Computed values

formula & symmetry & system & functional & result \\
\hline
Sr4Sb2O & I4mm & on the lattice of Sr4Bi2O & DD-RSH-CAM+SOC & calculated band gap 1.60 eV \\
tetragonal Ni$_2$YSi$_2$ & #139 & +1% biaxial strain in the (110) plane & HSE06 & density of states within about 0.2 eV of the Fermi level 0.425 states/eV per atom; energy relative to the unstrained cell 2.314 meV/atom; mean in-plane stress, positive in tension 2.378 GPa \\